wurtzite AlN with Nd on 16.7% of the cation sites, stress-free, one quasi-random Al40Nd8N48 cell
functional: r²SCAN+rVV10
mean Born effective charge of Al (perpendicular to c): 2.60 e
mean Born effective charge of Al (along c): 2.72 e
mean Born effective charge of Nd (perpendicular to c): 3.47 e
mean Born effective charge of Nd (along c): 3.63 e
mean Born effective charge of N (perpendicular to c): -2.75 e
mean Born effective charge of N (along c): -2.87 e